DFT results

PET-OMat-S (machine-learned potential) predicts that the (0001) face of TlMo3Te3 (P6_3/m) (11.4 Å thick layer) has a surface energy of 0.71 J/m².
WC predicts that the (1 1 0) face of PdPtFe2 (Pmmm) (8.7 Å thick layer) (remark: doubtful: it includes the strain energy of another functional's geometry) has a surface energy of 2.20 J/m².
DFT (PBEsol) predicts that the (11-20) face of WC-type MoP (8.1 Å thick layer) (remark: doubtful: it includes the strain energy of another functional's geometry) has a surface energy of 2.71 J/m².
PBE+D3 predicts that the (11-20) surface of In4GaP3As2 (R3m) (4.2 Å film) (remark: doubtful: it includes the strain energy of another functional's geometry) has a surface energy of 0.56 J/m².
MACE-MPA-0 (machine-learned potential) predicts that the (1 0 0) face of CaLi2SiO4 (I-42m) (7.5 Å thick layer) has a surface energy of 1.08 J/m².
SCAN predicts that the (1 0 0) face of BAl2P2As (Imm2) (5.5 Å thick layer) (remark: doubtful: it includes the strain energy of another functional's geometry) has a surface energy of 1.09 J/m².
DFT (PBEsol) gives the (0 1 0) face of Ti2ZrN3 (Immm) (4.4 Å thick layer) a surface energy of 1.53 J/m².
DFT (PBE) predicts that the (1 0 0) face of PtIrGe2 (Pmn2_1) (3.7 Å thick layer) (remark: doubtful: it includes the strain energy of another functional's geometry) has a surface energy of 0.98 J/m².
DFT (PBEsol) predicts that the (0 1 0) face of Al5Cu3Ni2 (Cm) (6.0 Å thick layer) has a surface energy of 1.73 J/m².
PET-MAD-S 1.6 (machine-learned potential) predicts that the (0001) face of Mo2WNb2 (R-3m) (13.8 Å thick layer) has a surface energy of 3.23 J/m².
SevenNet-l3i5 (machine-learned potential) gives the (11-20) face of millerite (NiS) (R3m) (14.1 Å thick layer) a surface energy of 0.32 J/m².
SevenNet-l3i5 (machine-learned potential) gives the (0 0 1) face of PdPtTe4 (P2_1/c) (6.6 Å thick layer) a surface energy of 0.12 J/m².